crystal  space group  system  functional  remark  result
Ag₈Cr  I4/mmm, No. 139  neutral vacant Ag site (VAg) (next to 10 Ag and 2 Cr), periodic cell with 27 atoms  DFT-PBEsol  doubtful  spin polarization near the Fermi level -0.41 %
Zr₂Lu₂O₇  C2/m, No. 12  -  DFT-r2SCAN  -  formation energy per atom -3.69 eV atom⁻¹
L12 SnNi₃  Pm3̄m, No. 221  -  DFT-PBEsol  -  density of electronic states g(E) within roughly 0.4 eV on either side of the Fermi level 0.848 states/eV per atom
CsCl-type CoTi  -  Au substitutional on Ti (AuTi), 1 out of 16  DFT-r2SCAN  -  a 2.986 Å; mean dopant-site bond length (CN = 8) 2.698 Å; relative variation of the volume per atom -0.185 %
AlIr₃NbSi  I4/mmm, No. 139  -  GAM  -  V/N 14.0 Å^3/atom
Th3P4-type La₃Te₄  -  neutral vacant Te site (VTe), 28-site supercell, μ_Te at the Te-rich limit  DFT-r2SCAN  -  formation energy 3.45 eV
ZrHf₄C₅  I4/mmm, No. 139  -  DFT-HSE06  -  density of electronic states g(E) within roughly 0.2 eV on either side of the Fermi level 0.091 states/eV per atom
BaMg2Ag4Zn  R-3m  (11-20) surface, 6.9 Å film  DFT-r2SCAN  -  average nearest-neighbour interatomic distance 2.793 Å; slab thickness between the outermost nuclei 5.027 Å; shortest nearest-neighbor distance 2.587 Å
CrTaHfN₃  C2/m, No. 12  -  DFT-PBEsol  -  Poisson's ratio (Voigt–Reuss–Hill average) 0.286; v_L (polycrystal) 6.201 km s⁻¹; v_t (polycrystal) 3.393 km s⁻¹; θ_D from the mean sound velocity 518.8 K
Bi5S8  F-43m  neutral Bi vacancy (6-fold site), 26-atom cell  DFT-r2SCAN  -  average outward breathing displacement of the defect's nearest neighbours 0.027 Å; largest atomic shift in the host crystal 0.254 Å
Fr3KBr2Cl2  Cmmm  -  DFT (LDA)  -  theoretical bandgap energy 3.58 eV
InScLa₂O₆  P2₁/c, No. 14  -  DFT (LDA)  -  theoretical minimum direct energy gap 3.586 eV
SnPb₅S₂Te₄  Pm, No. 6  Sb substitutional on Pb (SbPb) (site 3 of 5), 1 out of 10  DFT-HSE06  doubtful: it includes the strain energy of another functional's geometry  substitution energy 1.63 eV
Sn₇Fe₃  Im3̄m, No. 229  neutral vacant Fe site (VFe), periodic cell with 40 atoms  SCAN+rVV10  -  theoretical electronic gap between occupied and empty levels 0.000 eV
SrAgO2  P4/mmm  S substituting for O, 1 in 16  DFT-PBEsol  -  a 4.217 Å; c lattice constant 3.398 Å; mean dopant-site bond length (CN = 2) 2.242 Å; relative variation of the volume per atom 4.124 %
MoTi₂C₃  Pnma, No. 62  -  DFT-PBEsol  -  formation energy per atom -0.68 eV atom⁻¹
InHfSe₂  R3m, No. 160  neutral vacant Hf site (VHf), vs. pure elements, 28 atoms/cell  AM05  doubtful: it includes the strain energy of another functional's geometry  formation energy 2.83 eV
Al₄Y₃Ge₂  P31m, No. 157  As substitutional on Ge (AsGe), 1 out of 6  DFT-PBEsol  -  density of electronic states g(E) within roughly 0.4 eV on either side of the Fermi level 0.409 states/eV per atom
AuVNb  Cmmm, No. 65  -  DFT-HSE06  -  formation energy per atom -0.08 eV atom⁻¹
Au3TaS4  P-43m  -  PET-OMat-S (machine-learned potential)  -  V/N 27.4 Å^3/atom
NiRh₅Ir₄  P4/mmm, No. 123  (110) slab, thickness t = 3.8 Å  DFT-HSE06  -  density of electronic states g(E) within roughly 0.2 eV on either side of the Fermi level 0.542 states/eV per atom; spin polarization near the Fermi level 6.78 %; highest spin magnetic moment among all atomic sites 1.440 Bohr magnetons
Ge₂Si  P2/m, No. 10  (100) slab, 10.3 Å slab, dangling bonds saturated with H  DFT-HSE06  -  theoretical minimum direct energy gap 1.930 eV; excess energy per unit surface area vs. the bulk and free H₂ molecules 0.363 J/m2
V3Ru  Cmcm  (001) surface, 4.2 Å film  DFT-HSE06  -  work function φ 4.53 eV
W₃Nb₄C₃N₄  P3m1, No. 156  Zr substitutional on W (ZrW) (site 3 of 3), 16.7% Zr-doped  r2SCAN+rVV10  -  density of electronic states g(E) within roughly 0.4 eV on either side of the Fermi level 0.238 states/eV per atom
Al₂SrS₄  Cccm, No. 66  neutral vacant Sr site (VSr), periodic cell with 28 atoms  r2SCAN+rVV10  -  net spin magnetic moment per cell 2 Bohr magnetons; highest spin magnetic moment among all atomic sites 0.480 Bohr magnetons
HfBaP₂O₈  C2/m, No. 12  Ge substitutional on P (GeP), 1 out of 6  PET-OMat-S (machine-learned potential)  -  substitution energy 4.31 eV
AuPtLaSi₂  P4/nmm, No. 129  (100) slab, thickness t = 8.6 Å  HISS+SOC  doubtful: it includes the strain energy of another functional's geometry  surface energy σ 1.52 J/m2
Y2RuNi  P4/mmm  (110) surface, 11.9 Å film  DFT-HSE06  doubtful: it includes the strain energy of another functional's geometry  surface energy σ 1.57 J/m2
pyrite NaO₂  -  (110) slab, thickness t = 7.7 Å  DFT-HSE06  -  theoretical bandgap energy 2.45 eV
In₃Rh₂La₃  P31m, No. 157  neutral antisite La on the In sublattice (LaIn), vs. pure elements, 24 atoms/cell  DFT-PBEsol  -  formation energy 0.63 eV
CrTi₂  I4/mmm, No. 139  (101) slab, thickness t = 5.8 Å  DFT-HSE06  -  work function φ 3.38 eV
zircon-type VYbO₄  -  -  SOGGA  4f levels left out; 4f moments left out  highest spin magnetic moment among all atomic sites 0.000 Bohr magnetons